Calculated properties

Zr₂SiC₃ (space group Cm, No. 8)
functional: DFT-PBE
remark: doubtful: it includes the strain energy of another functional's geometry
E_form: 0.26 eV per atom

zinc-blende GaAs, (001) in-plane biaxial strain of +1.5%
functional: RPBE
strain energy: 3.231 meV per atom
direction-averaged in-plane stress σ_ip (positive for tension): 1.394 GPa

ZrTiMoSi₆ (space group P2, No. 3)
functional: DFT-PBE
average volume per atom: 14.8 Å³ per atom

tetragonal SrHfO3 (space group I4/mcm), -2.4% biaxial strain in the (001) plane
functional: DFT (LDA)
calculated energy band gap: 4.09 eV
lab value: unstrained SrHfO3 (cubic perovskite, Pm-3m): band gap = 6.1 eV